Computed values

Zr$_4$P$_3$Cl$_2$ (P$\bar{3}$m1, #164) by rev-vdW-DF2 => formation energy from the elements -1.56 eV per atom
FeAgSe$_2$ (Pmc2$_1$, #26) by r²SCAN => formation energy from the elements -0.31 eV per atom
Th$_5$SiBi$_3$ (P6$_3$/mcm, #193) by r2SCAN+rVV10 => formation energy from the elements -0.77 eV per atom
Tl$_{12}$NiLa$_4$ (Im$\bar{3}$m, #229) by r²SCAN => formation energy from the elements -0.36 eV per atom
IrCaNaH$_6$ (F$\bar{4}$3m, #216) by r²SCAN => formation energy from the elements -0.65 eV per atom
HfSrN$_2$ (P6$_3$/mmc, #194) by r2SCAN+rVV10 => formation energy from the elements -1.68 eV per atom
TcMo$_3$ (Cmcm, #63) by r²SCAN => formation energy from the elements 0.03 eV per atom
BiBaLi (Pnma, #62) by HSE06+D3 => formation energy from the elements -1.07 eV per atom
MoTaB$_2$ (Amm2, #38) by r2SCANh => formation energy from the elements -0.74 eV per atom
TaON (I4$_1$md, #109) by r²SCAN => formation energy from the elements -2.11 eV per atom
RuTcWSc (F$\bar{4}$3m, #216) by r²SCAN => formation energy from the elements -0.34 eV per atom
SrNiAl2O6 (P-31m) by r2SCAN+U => formation energy from the elements -2.65 eV per atom
InCaTe$_2$ (I4$_1$/amd, #141) by r2SCAN+rVV10 => formation energy from the elements -1.10 eV per atom
PN$_2$H (Cc, #9) by r2SCAN+rVV10 => formation energy from the elements -0.51 eV per atom
Zn2GeSiAs4 (I-4) by r2SCAN+rVV10 => formation energy from the elements -0.24 eV per atom
half-Heusler PtScSb (F$\bar{4}$3m, #216) by HSE06+D3 => formation energy from the elements -1.41 eV per atom